Calculated properties

Formula; Symmetry; Method; Result
Sn2SbTe; R-3m; r²SCAN+rVV10; "EF-referenced center of mass of the occupied Sb 5p partial DOS -2.89 eV; number of electrons in occupied 5s states per Te atom 1.8; EF-referenced center of mass of the occupied Te 5s partial DOS -11.45 eV; number of electrons in occupied 5p states per Te atom 4.2; EF-referenced center of mass of the occupied Te 5p partial DOS -3.02 eV"
Ca2HfTaAs4; P2/m; r2SCAN meta-GGA; EF-referenced center of mass of the occupied As 4p partial DOS -3.14 eV
K2Ni2PuS4; C2/m; r2SCAN meta-GGA; "EF-referenced center of mass of the occupied Pu 5f partial DOS -1.08 eV; number of electrons in occupied 3p states per S atom 4.8; EF-referenced center of mass of the occupied S 3p partial DOS -3.69 eV"
Y5P4Te; Immm; r2SCAN meta-GGA; EF-referenced center of mass of the occupied Te 5p partial DOS -4.20 eV
Hf4SnC3; P63/mmc; r2SCAN meta-GGA; EF-referenced center of mass of the occupied C 2p partial DOS -3.60 eV
InV4Se8; R-3m; r2SCAN meta-GGA; EF-referenced center of mass of the occupied Se 4p partial DOS -3.17 eV
LaAgAs2; Fmm2; r2SCAN meta-GGA; "EF-referenced center of mass of the occupied As 4s partial DOS -10.49 eV; number of electrons in occupied 4p states per As atom 3.7; EF-referenced center of mass of the occupied As 4p partial DOS -2.52 eV"
In3Te; P4/mmm; r²SCAN+rVV10; EF-referenced center of mass of the occupied Te 5p partial DOS -2.90 eV
LiCeBi2; P4/nmm; r²SCAN+rVV10; EF-referenced center of mass of the occupied Bi 6p partial DOS -1.97 eV
BaInGe2Se6; C2/c; r²SCAN+rVV10; "EF-referenced center of mass of the occupied Ge 4s partial DOS -10.03 eV; number of electrons in occupied 4p states per Ge atom 2.2; number of electrons in occupied 4p states per Se atom 4.6; EF-referenced center of mass of the occupied Se 4p partial DOS -3.40 eV"
La5Te5S2; C2/m; r²SCAN+rVV10; "EF-referenced center of mass of the occupied Te 5p partial DOS -3.38 eV; number of electrons in occupied 3p states per S atom 4.6; EF-referenced center of mass of the occupied S 3p partial DOS -4.08 eV"
Rb2MnU2Se6; C2/m; r²SCAN+rVV10; "EF-referenced center of mass of the occupied U 5f partial DOS -1.06 eV; number of electrons in occupied 4p states per Se atom 4.7; EF-referenced center of mass of the occupied Se 4p partial DOS -2.87 eV"
La8As3PS4; R-3m; r²SCAN+rVV10; "EF-referenced center of mass of the occupied As 4p partial DOS -2.52 eV; number of electrons in occupied 3p states per P atom 3.8; EF-referenced center of mass of the occupied P 3p partial DOS -2.59 eV; number of electrons in occupied 3p states per S atom 4.6; EF-referenced center of mass of the occupied S 3p partial DOS -4.45 eV"
SmGaSb2; C2221; r²SCAN+rVV10; "EF-referenced center of mass of the occupied Sb 5s partial DOS -9.16 eV; number of electrons in occupied 5p states per Sb atom 3.4; EF-referenced center of mass of the occupied Sb 5p partial DOS -2.57 eV"
AcHI; R-3m; r²SCAN+rVV10; EF-referenced center of mass of the occupied I 5p partial DOS -4.70 eV
Cs4Ag3NpBr12; Im-3m; r²SCAN+U; "EF-referenced center of mass of the occupied Np 5f partial DOS -2.10 eV; number of electrons in occupied 4p states per Br atom 5.5; EF-referenced center of mass of the occupied Br 4p partial DOS -2.35 eV"